Task: estimate the transition-state theory on r2SCAN+rVV10 result for the reaction O-H* + Si2H6 → O-SiH2(SiH3)* + H2 on methylated a-SiO2 representing SiOCH, with surface densities of 2.8 nm⁻² for Si-CH3 and 1.4 nm⁻² for OH (1.45 nm² surface unit cell, gas-phase pressure of 10 Pa) (remark: this method missed its lab check on sticking probabilities; one patch of a glass that a learned potential made; the slab may have a lower form).
Answer: common logarithm of the net per-site reaction rate in s⁻¹ at 150 °C, competition from other reactions ignored -13.3, common logarithm of the net per-site reaction rate in s⁻¹ at 250 °C, competition from other reactions ignored -10.7, common logarithm of the net per-site reaction rate in s⁻¹ at 350 °C, competition from other reactions ignored -8.9 and common logarithm of the net per-site reaction rate in s⁻¹ at 450 °C, competition from other reactions ignored -7.6